{"formula": "monocation [Pd(C6H4N3)(H2O)3]⁺ in water solution", "case": "square planar, singlet, ligand bound by 1 ring N; ligand, in any protonation state: benzotriazole", "xc": "B3LYP-D4/C-PCM with no outer waters", "bond length from Pd to the ligand's ring N [Å]": 1.953, "shortest bond length from Pd to water [Å]": 2.056, "longest bond length from Pd to water [Å]": 2.088}
{"formula": "[Pd(C2H3N3)(H2O)3]²⁺ dissolved in water", "case": "square planar, singlet, ligand bound by 1 ring N, protonated at ring N; ligand, in any protonation state: 1,2,4-triazole", "xc": "B3LYP-D4/C-PCM with no outer waters", "bond length from Pd to the ligand's ring N [Å]": 1.982, "shortest bond length from Pd to water [Å]": 2.043, "longest bond length from Pd to water [Å]": 2.071}